Computed values

We ran TASK on r²SCAN geometries on BAs (F-43m) with Si on 6.25% of the B sites (2.3×10²¹ cm⁻³) (periodic array of neutral dopants, at the undoped r2SCAN lattice, no spin-orbit coupling) (remark: not checked against measurements) and found that its electron Fermi energy (E_F − E_c) with the donors replaced by host atoms and their electrons compensated by jellium is 0.468 eV.
We ran PBEsol on r²SCAN+rVV10 geometries on a shorted capacitor of tetragonal (P4mm) BaTiO3 (001) between Pt(001) electrodes (25 cation planes thick, ending in BaO, fcc Pt strained to fit the film, abrupt single-domain model) (remark: the same calculation in r2SCAN+rVV10 missed its lab check; includes any change in the interface's bonding) and found that its ΔΦ_B for electrons (P away from electrode − P toward electrode) is -0.44 eV.
When a freestanding 0.66 nm (112) film of NbP (I4_1md) (6 atomic layers, unlike faces with the top one Nb-terminated, with 3.4 Cl atoms/nm² adsorbed in an ordered layer on the top face, 300 K, current along [1-10]) is calculated with PBEsol on rescaled r²SCAN geometries (remark: not checked against measurements; functionals differ widely on its moments), the ballistic conductance per unit width for a Fermi level shift of -0.2 eV is 1.40 G₀/nm, the ballistic conductance per unit width for a Fermi level shift of -0.1 eV is 1.99 G₀/nm, the ballistic conductance per unit width for a Fermi level shift of +0.1 eV is 3.83 G₀/nm and the ballistic conductance per unit width for a Fermi level shift of +0.2 eV is 3.20 G₀/nm.
We ran DD-r²SCAN on S incorporated on the O sublattice paired with an O monovacancy in baddeleyite-type HfO2 (on the O site with 3 Hf neighbours at a mean 2.08 Å and the O site with 3 Hf neighbours at a mean 2.08 Å, net spin 1 μB at charge +3 and 0 μB at charge +2, in a metastable form at charge +2) (remark: it has rearranged away from the named sites; one charge is never the lowest (negative U); the host also self-traps holes; such values missed their lab check) and found that its vertical emission energy for radiative hole capture at charge state +2 is 0.47 eV and its E_opt (vertical), hole photoionization to the valence band from charge +3 is 2.85 eV.
We ran DFT (r2SCAN) on an In atom (bonded to 6 O; 3.82 Å from the defect) at an O vacancy (charge 0; the missing O was bonded to 1 In and 2 Zn; nearest metals Zn at 1.7 Å, Zn at 1.8 Å, In at 1.8 Å, In at 3.2 Å and Ga at 3.5 Å) in amorphous indium gallium zinc oxide with an atomic ratio of In:Ga:Zn = 3:1:2 (remark: not checked against measurements; a learned potential made the glass; with the core hole its sign may differ) and found that its In 1s XPS binding energy shift (initial-state approximation) referenced to the mean of all In sites in the defect-free film is -0.05 eV and its change in the atom's initial-state In 1s binding energy on introducing the defect is -0.12 eV.
When the band of the Si-O stretch of OH bonded to Al and Si (one mode per cell) at the reacting site after the step O-SiMe3* + AlMe3 → O-AlMe2* + SiMe4 (earlier: SiMe3(NMe2) binds at O-H and loses NMe2 as HNMe2) on hydroxylated (101) face of α-cristobalite SiO2 with 4.9 OH nm⁻² present as single silanols (1.6 nm² cell) is calculated with DFT (PBEsol) (remark: not checked against measurements; the product may have lower forms; less sure, as it couples to atoms that were held), the out-of-plane IR intensity per cell is 16 km/mol.
When Bi at an W site in a-W64B20N16 (mean over sites) is calculated with DFT (r2SCAN) (remark: not checked against measurements; a learned potential made the glass; some hops end in hardly any well; only 1 site gave a value; sites were chosen for an easy hop of the host's atom), the hopping barrier to a neighbouring vacant W site is 0.19 eV and the relative activation energy for vacancy hopping vs W (barrier difference less binding) is -2.02 eV.
When Ti at the Σ7 (321)[-111] symmetric tilt grain boundary in fcc Rh (1.23 solute atoms per nm²) is calculated with DFT (r2SCAN) (remark: this method missed its lab check; the solute's site lies off the boundary plane), the segregation energy at the most favorable segregation site, referenced to the lowest-energy bulk Rh site (negative means segregation is favorable) is -0.02 eV.
When the W(110)/Al0.67Sc0.33N(0001)/Pt(111) capacitor, listed top to bottom, with wurtzite Al0.67Sc0.33N, short-circuited (8 cation planes thick, ordered alloy with zigzag chains of the rarer cation, fcc Pt and bcc W strained to fit the film, abrupt single-domain model, polarized away from the top interface, planes counted from the interface that the polarization points away from) is calculated with r²SCAN+rVV10 (remark: not checked against measurements; an electrode reconstructed), the cation ⟨q_Bader⟩ in cation layer 1 is 2.18 e, the cation ⟨q_Bader⟩ in cation layer 2 is 2.22 e, the cation ⟨q_Bader⟩ in cation layer 3 is 2.22 e, the cation ⟨q_Bader⟩ in cation layer 4 is 2.22 e, the cation ⟨q_Bader⟩ in cation layer 5 is 2.22 e and the cation ⟨q_Bader⟩ in cation layer 6 is 2.22 e.
We ran B2GP-PLYP-D3(BJ)//ωB97X-D3(BJ) on the gas-phase dissociative ionization e⁻ + Nb(O)HEt2 → NbHEt2⁺ + O + 2 e⁻ (remark: not checked against measurements) and found that its reaction threshold energy from thermochemistry at 0 K is 14.22 eV.
We ran HSE06 on r²SCAN geometries on an O atom (bonded to 4 In at 2.11 to 2.22 Å) in amorphous indium-gallium oxide (3:1 In:Ga) (defect-free, quenched sample 7) (remark: such values missed their lab check; a learned potential made the glass) and found that its ¹⁷O quadrupole coupling constant (C_Q) is 1.02 MHz.
When the reaction 12 HfCpCl3(g) + SiCl4(g) → Hf2Si(s) + 10 HfCl4(g) + 30 C2H2(g) is calculated with RPBE//rev-vdW-DF2 (remark: this method missed its lab check, putting depositions too far uphill), the reaction energy (electronic) is 66.11 eV, the reaction free energy at 200 °C with each gas at 1 bar is 41.61 eV, the reaction free energy at 300 °C with each gas at 1 bar is 37.12 eV and the reaction free energy at 400 °C with each gas at 1 bar is 32.62 eV.
We ran DFT (LDA) on polar Pca2₁ HfO2 with cation-site fractions of 3.12% La and 3.12% V (stress-free, one quasi-random Hf30LaVO64 cell) and found that its mean static dielectric constant at fixed strain is 26.1, its low-frequency dielectric constant along [100], the long axis, at constant strain is 23.7, its ε_22(0), electronic plus ionic, at fixed strain is 28.1 and its static dielectric constant along the polar c axis at fixed strain is 26.4.
We ran r²SCAN+rVV10//rev-vdW-DF2 on Co(acac)2 adsorbed on Co/Si-terminated CoSi(100) precovered with 3.8 I per nm² (1.56 nm² cell, acac: acetylacetonate) (remark: the same calculation in rev-vdW-DF2 missed its lab check on clean surfaces; the energy of spin polarization is rev-vdW-DF2's; a pose with a barely broken bond is lower; an adsorbed state may be short-lived; the search may have missed a lower arrangement of the layer; the slab's lower magnetic state isn't used; may be bound too weakly, as this method favours another spin) and found that its ΔE_ads (negative for stable adsorption) is -2.02 eV and its ΔE_ads relative to the clean surface (positive = weaker adsorption) is 0.79 eV.
When SiMe4 adsorbed on fluorinated rutile SnO2(110), with 4.7 terminal F and 4.7 bridging F per nm² (coverage 0.78 per nm², intact) is calculated with HSE06-D3//r²SCAN+rVV10 (remark: not checked against measurements; the gap nearly closes, so it's sensitive to the cell and method; depends on the slab's thickness; at best metastable, as a reacted form is lower in r2SCAN+rVV10), the binding energy to the surface (negative if bound) is -0.49 eV.
We ran optB88-vdW//rev-vdW-DF2 on dissociation of adsorbed SiHCl3 into SiHCl2* and Cl* on Si-terminated TaSi2(10-12) bearing 3.9 N(CH3)2 per nm² (1.53 nm² cell) (remark: the same calculation in rev-vdW-DF2 missed its lab check on clean surfaces' barriers; the layer rearranges into a higher form than its reference, and a lower one may exist; the barrier may be too low, as DFT didn't follow the whole path) and found that its reverse activation energy relative to the separately adsorbed products is 1.20 eV.
When the gas-phase dissociation CrCp(OH) → CrCp + OH is calculated with B2GP-PLYP-D3(BJ)//ωB97X-D3(BJ) (remark: not checked against measurements), the 0 K bond dissociation energy is 4.41 eV.
We ran r²SCAN+rVV10 on the band of the bend of PH bonded to Ga, In and P (the higher in wavenumber of 2 such; one mode per cell) at the reacting site before the step PH3(g) + H* → PH2* + H2(g) (at a surface P atom; with one H on each dimer) on H-covered In0.5Ga0.5P(001) (2×2) (1.3 nm² cell) (remark: not checked against measurements) and found that its out-of-plane IR intensity per cell is 0.1 km/mol.
When Y-V co-doped m-ZrO2 (P21/c), 6.25 cat% Y and 6.25 cat% V (stress-free, one quasi-random Zr28Y2V2O64 cell) is calculated with DFT (LDA), the mean static dielectric constant at fixed strain is 22.0, the lowest eigenvalue of the clamped static dielectric tensor is 17.0, the intermediate principal static κ at fixed strain is 23.4 and the maximum principal value of the clamped static dielectric tensor (constant strain) is 25.8.
We ran r²SCAN+rVV10 on wurtzite ZnO with Cd on 8.33% of the cation sites ((0001) film at +2% biaxial strain, one quasi-random Zn44Cd4O48 cell) (remark: not checked against measurements) and found that its k_t² is 15.5 %.
When a near-interface oxygen vacancy in the a-HfO2/a-SiO2 stack with 2 La substituted for 2 Hf next to the vacancy (1.2 Å into the amorphous HfO2 from interface 1) is calculated with hybrid DFT (HSE06) (remark: one site in one model), the integrated spin density in charge state -2 is 0.00 Bohr magnetons.
When thermal ALD of Mo2N by sequential MoBr4, then NH3, then H2 exposures on Mo/N-terminated β-phase Mo2N(001) (doses: 10 Pa for 2 s then 100 Pa for 10 s then 100 Pa for 10 s, with 5 s purges) is calculated with a mean-field microkinetic model on rev-vdW-DF2 (worse than guessing on published processes) (remark: this model missed its lab check; the model lacks some of a nitride's states, so a lack of growth may be false; growth from the precursor alone may be false; saturation is unsure, as dense layers rebuild the surface; by-products leave only because the model's crowding weakens their binding; unlimited, CVD-like growth from an endless supply of gas, off the film's composition), the net Mo GPC at 400 °C is 0.78 atoms/nm² and the net N GPC at 400 °C is 0.78 atoms/nm².
When a C atom (in C6H14N; bonded to 3 H and C; one of 4 alike) of the adsorbed product of the step SiH3* → SiH2* + H* (earlier: SiH3(NiPr2) dissociates at its bond to NiPr2) on pristine anatase TiO2(101) (coverage 0.86 per nm²) is calculated with HSE06 ΔSCF on r²SCAN+rVV10 geometries (remark: not checked against measurements; the product may have lower forms), the C 1s core-electron binding energy shift (ΔCEBE) relative to C bound to 3 H and C in an isolated SiH3(NiPr2) molecule is -0.68 eV.
We ran r²SCAN+rVV10//rev-vdW-DF2 on the dissociation of SiH3CH3* into CH3* and SiH3* on the Si-terminated NiSi2(111) slab precovered by PF3 at 1.7 per nm² (1.15 nm² cell) (remark: the same calculation in rev-vdW-DF2 missed its lab check on clean surfaces' barriers) and found that its activation energy from the adsorbed reactant is 1.61 eV and its TS energy vs. gas-phase reactant is 1.30 eV.
When a substitutional Al atom paired with F at an interstitial site in diamond-cubic Ge (in its lowest form at each charge) is calculated with hybrid DFT (HSE06), the defect relaxation volume for q = 0 is 18.6 Å³, the formation energy sensitivity to equibiaxial tensile strain in the (001) plane for the defect with charge 0, ∂E_form/∂ε is -109 meV/%, the dE_f/dε for uniaxial stress ∥ [110] (ε > 0 in tension, q = 0, min. over orientations) is -83 meV/% and the highest slope of formation energy vs. tensile strain among defect orientations, uniaxial stress along [110], charge 0 is -24 meV/%.
When O_i point defect near the SiO2-on-Si3N4 interface (1.5 Å into the amorphous Si3N4 from interface 2, bonded to 3 Si at charge +2, bonded to 2 Si at charge -2) is calculated with hybrid DFT (HSE06) (remark: one site in one model), the integrated spin density in charge state 0 is 0.00 Bohr magnetons, the distance from the O atom to its nearest bonded neighbor, N, in the 0 charge state is 1.443 Å and the q_IAO(O), charge state 0 is -0.58 e.
We ran PBE0-D3(BJ)//ωB97X-D3(BJ) on the gas-phase dissociative ionization e⁻ + ScCl2(NEt2) → ScCl(NEt2)⁺ + Cl + 2 e⁻ (remark: not checked against measurements) and found that its reaction threshold energy from thermochemistry at 0 K is 10.96 eV.
We ran r²SCAN-D4//ωB97X-D3(BJ) on gaseous MoCl3F (remark: the singlet is spin-contaminated, so the true gap may be twice this) and found that its E(singlet) − E(triplet) is 42.9 kJ/mol.
We ran DD-r²SCAN on Se incorporated on the O sublattice in monoclinic ZrO2 (P2_1/c) (on the O site with 4 Zr neighbours at a mean 2.21 Å, net spin 0 μB at charge +4 and 1 μB at charge +3, in a metastable form at charge +3) (remark: it has rearranged away from the named sites; one charge is never the lowest (negative U); the host also self-traps holes; such barriers missed their lab check, and real ones can be far lower) and found that its classical barrier to hole trapping by the defect in charge state +3, from configuration-coordinate curves is 0.13 eV and its ΔE_b for h⁺ capture (Marcus), initial charge state +3 is 0.13 eV.
We ran HISS on interstitial O near the monoclinic ZrO2(001)/amorphous SiO2 interface (4.1 Å into the amorphous SiO2 from interface 1, bonded to 2 Si at charge 0, bonded to 2 Si at charge -2, Fermi level at the VBM of monoclinic ZrO2, against O2 molecules) (remark: one site in one model; includes a wider rearrangement of the stack; the defect moves or rebonds away from this site; not converged with the cell's size; its depth differs with its charge; not checked against measurements) and found that its E^f (q = -2) is 8.07 eV.
When the W/o-Hf0.5Zr0.5O2/W stack in short circuit ((001)-oriented Pca2_1 film, (110)-oriented metal) (8 cation planes thick, ordered alloy, bcc W strained to fit the film, abrupt single-domain model, polarization counted from cubic fluorite, with Zr in place of all the outermost cations at its top interface, polarized toward the top interface, planes counted from the interface that the polarization points away from) is calculated with r²SCAN+rVV10 (remark: not checked against measurements), the cation ⟨q_Bader⟩ in cation layer 1 is 2.45 e, the cation ⟨q_Bader⟩ in cation layer 2 is 2.67 e, the cation ⟨q_Bader⟩ in cation layer 3 is 2.67 e, the cation ⟨q_Bader⟩ in cation layer 4 is 2.67 e, the cation ⟨q_Bader⟩ in cation layer 5 is 2.67 e and the cation ⟨q_Bader⟩ in cation layer 6 is 2.67 e.
When Cu on Zn's site next to Na on Zn's site in wurtzite ZnO (P63mc) (charge -1, spin 1/2, about Cs symmetry, nucleus: Cu with 4 O at 1.86 to 2.00 Å, part of the defect and with the most spin) is calculated with PBEsol on HSE06 geometries (remark: transition-metal guests' couplings missed their lab check; the orbital term is left out, and may be large), the axial hyperfine parameter b of copper-63 (A∥ = a_iso + 2b) is 171 MHz.